Simulation summary

Q: What does r2SCAN give for TiRh2Pt in P4/mmm (remark: metallic, and in good metals electrons carry most of the heat)?
A: The Pugh's ductility index (B/G) is 1.72, the longitudinal wave velocity is 5.93 km s⁻¹, the transverse sound velocity is 3.40 km s⁻¹, the Debye sound velocity v_D is 3.77 km s⁻¹, the Debye temperature is 463 K and the minimal lattice thermal conductivity (k_min) is 1.2 W/(m·K).

Q: What does r2SCAN give for Zr3AsSe3 in No. 214?
A: The Pugh's ductility index (B/G) is 1.50, the longitudinal wave velocity is 4.78 km s⁻¹, the transverse sound velocity is 2.84 km s⁻¹, the Debye sound velocity v_D is 3.15 km s⁻¹, the Debye temperature is 331 K and the minimal lattice thermal conductivity (k_min) is 0.73 W/(m·K).

Q: What does r2SCAN give for NaMo6Se8 in R-3 (remark: metallic, and in good metals electrons carry most of the heat)?
A: The Pugh's ductility index (B/G) is 2.79, the longitudinal wave velocity is 3.17 km s⁻¹, the transverse sound velocity is 1.56 km s⁻¹, the Debye sound velocity v_D is 1.75 km s⁻¹, the Debye temperature is 188 K and the minimal lattice thermal conductivity (k_min) is 0.45 W/(m·K).

Task: estimate the r2SCAN+rVV10 result for C13H18N2O7 in No. 1.
Answer: Pugh's ductility index (B/G) 2.30, longitudinal wave velocity 4.06 km s⁻¹, transverse sound velocity 2.13 km s⁻¹, Debye sound velocity v_D 2.39 km s⁻¹, Debye temperature 347 K and minimal lattice thermal conductivity (k_min) 1.1 W/(m·K)

Q: What does r2SCAN give for IrSe2F in No. 12?
A: The Pugh's ductility index (B/G) is 2.08, the longitudinal wave velocity is 3.98 km s⁻¹, the transverse sound velocity is 2.15 km s⁻¹, the Debye sound velocity v_D is 2.40 km s⁻¹, the Debye temperature is 269 K and the minimal lattice thermal conductivity (k_min) is 0.65 W/(m·K).

Q: What does r2SCAN give for AgC3O5N5 in P21/c?
A: The Pugh's ductility index (B/G) is 1.84, the longitudinal wave velocity is 2.79 km s⁻¹, the transverse sound velocity is 1.56 km s⁻¹, the Debye sound velocity v_D is 1.74 km s⁻¹, the Debye temperature is 222 K and the minimal lattice thermal conductivity (k_min) is 0.60 W/(m·K).

Q: What does r2SCAN give for Sc2PdGe2 in No. 127 (remark: metallic, and in good metals electrons carry most of the heat)?
A: The Pugh's ductility index (B/G) is 1.80, the longitudinal wave velocity is 5.59 km s⁻¹, the transverse sound velocity is 3.15 km s⁻¹, the Debye sound velocity v_D is 3.51 km s⁻¹, the Debye temperature is 400 K and the minimal lattice thermal conductivity (k_min) is 0.97 W/(m·K).

Q: What does r2SCAN+rVV10 give for Ba5SnTe6 in No. 12?
A: The Pugh's ductility index (B/G) is 1.80, the longitudinal wave velocity is 3.34 km s⁻¹, the transverse sound velocity is 1.89 km s⁻¹, the Debye sound velocity v_D is 2.10 km s⁻¹, the Debye temperature is 181 K and the minimal lattice thermal conductivity (k_min) is 0.33 W/(m·K).